Simulation summary

1. Fe2ZnSi [P4/mmm], +3% uniaxial strain along [001]: TM volume 11.0 Å³/atom
2. Ba2SrRuO6 [I4/m]: GGA-PBEsol volume 15.2 Å³/atom
3. Pb2SrTe3 [P-3m1, no. 164]: SCAN volume 35.7 Å³/atom
4. MoCoNi2Si5 [Imm2]: SOGGA11 volume 14.0 Å³/atom